DFT results

According to r2SCAN on r2SCAN+rVV10 geometries, a surface Hf atom (bonded to 6 O; 1.7 Å below the adsorbate-free surface's top heavy atom) beside reacted SiMe3Cl (split into C3H9Si (on N) and Cl (on Hf)) on aminated monoclinic HfO2(001), with 3.8 bridging NH2 and 3.8 bridging OH per nm² (coverage 0.95 per nm²) (remark: the surface is metastable, as it has a lower form; other products may be lower) has a ground-state partial charge on Hf from Bader analysis of 2.62 e and a Bader charge on Hf in the core-hole state, including the charge of the hole of 2.77 e.